First-principles data

strontium titanate/Ag0.5K0.5NbO3 heterostructure, coherently strained to (001)-oriented NdGaO3 | a dielectric-dependent hybrid + spin-orbit coupling (remark: this method failed a lab check: barrier for electrons) | electron barrier from the first layer into the second -0.651 eV